one tin atom on an unsupported 1T-PtSe2 monolayer with two selenium vacancies, one on each side, at the closest possible distance by RPBE on r2SCAN+rVV10 geometries (remark: the same calculation in r2SCAN+rVV10 missed its lab check; may not be converged) -> depth of the deepest binding site below the free-atom energy (positive if bound) 3.33 eV, saddle-point energy for passing through, measured from the free-atom limit -1.89 eV, lowest-energy-site energy with respect to an adatom on the pristine monolayer -2.26 eV, energy relative to an adatom on the pristine sheet at the transition state for passing through -0.82 eV
single MoS2 sheet, one impact of a neutral 25 eV Ar atom, incident along the normal, aimed at a point 0.1 Å from the highest Mo atom, on a line that passes 1.77 Å from S at the top and 1.80 Å from S at the top, slab at 0 K by r2SCAN molecular dynamics (remark: not checked against measurements; one trajectory, not a mean) -> final kinetic energy of the scattered Ar atom 4.62 eV, scattered Ar energy normalized to its incident energy 18.5 %, final polar angle of the scattered Ar atom relative to the surface normal 4 degrees, total scattering angle of reflected Ar with respect to the incident beam direction 176 degrees
surface reaction cyclo[CH2CH2CH2CH2CHCH](ads) → cyclo[CH2CH2CH2CHCHCH](ads) + H(ads) on TiN(100) with mixed N/Ti termination by harmonic transition-state theory on RPBE//rev-vdW-DF2 -> common logarithm of the rate constant of the back reaction in s⁻¹ per site, at 300 °C and unit coverages 6.9, log10 of the probability of reaction per surface impingement from the gas at 300 °C -19.9
RuAl (Pm-3m, No. 221), Ru occupying the Al site at the (110) glide plane, sheared to the top of the [001] slip barrier, by RPBE on r2SCAN geometries (remark: not checked against measurements; the reference site may not be converged; the straight path's top, though a path that relaxes sideways is lower) -> ΔE_seg (site adjacent to the fault plane, nearest position, negative = segregation favored) 0.730 eV, segregation energy at the lowest-energy site near the fault (negative = bound) 0.015 eV
non-crystalline InGaZnO4 formed by cooling at 270 kelvin per picosecond, O atom (neighbours Ga at 1.80 Å (which has 4 O), Zn at 1.94 Å (4 O), Zn at 1.96 Å (4 O); 2.43 Å from the defect) at interstitial H (charge 0; as H on metal; nearest metals Zn at 1.8 Å, Ga at 2.3 Å, Zn at 2.4 Å, Ga at 2.5 Å and Ga at 3.3 Å) by DFT-r2SCAN (remark: a learned potential made the glass; the structure isn't a minimum in HSE06; this form is never the stable one in HSE06) -> l = 0 component of the spin population in the atom's PAW augmentation sphere 0.004 electrons, p-orbital spin population in the atom's PAW sphere 0.076 electrons
amorphous multicomponent oxide with In, Ga and Zn cations in a mole ratio of 1:3:2, Ga atom (bonded to 4 O; 4.00 Å from the defect) at an O vacancy holding two H (charge 0; as two H on metals; the missing O was bonded to 2 Ga and 1 Zn; nearest metals Ga at 1.9 Å, Ga at 2.0 Å, Zn at 2.2 Å, Ga at 3.1 Å and Ga at 3.2 Å) by LAK on r2SCAN geometries (remark: such values missed their lab check; a learned potential made the glass) -> ⁷¹Ga quadrupole coupling constant (C_Q) -13.3 MHz
SiC (P63mc), B on Si's site at the triple Shockley stacking fault (5,3) on (0001), 4H polytype, Zhdanov numbers counted towards the Si face, charge -1, relative to its hexagonal site in the bulk on the polar fault's lower-energy side by r2SCAN (VASP) (remark: not checked against measurements; uncertain by about 0.01 eV from the potential step across the fault) -> site energy at 0.9 Å from the fault center toward the anion face (cubic stacking) 0.110 eV, E_seg (hexagonal stacking, 1.6 Å from the fault midplane toward the cation face) 0.067 eV, site energy at 3.5 Å from the fault center toward the anion face (cubic stacking) 0.172 eV, segregation energy in a cubic-stacked layer 4.1 Å from the fault centre towards the cation face 0.100 eV, site energy at 13.5 Å from the fault center toward the anion face (cubic stacking) 0.290 eV
interstitial H near the interfaces of HfO2 over SiO2 on Si(110), 0.1 Å into the amorphous SiO2 from interface 3, the second interface of SiO2 with HfO2, bonded to 1 O at charge +1, bonded to 2 Hf at charge -1 by DFT-HSE06 (remark: one site in one model; this method missed its lab check) -> (+1/-1) charge transition level above the Si VBM 1.10 eV, E_CBM(Si) − ε(+1/-1) 0.02 eV, thermodynamic transition level ε(+1/-1) relative to the valence band maximum of amorphous HfO2 3.69 eV, conduction band minimum of amorphous HfO2 minus the (+1/-1) charge transition level 1.86 eV, thermodynamic transition level ε(+1/-1) relative to the valence band maximum of amorphous SiO2 4.35 eV, conduction band minimum of amorphous SiO2 minus the (+1/-1) charge transition level 3.12 eV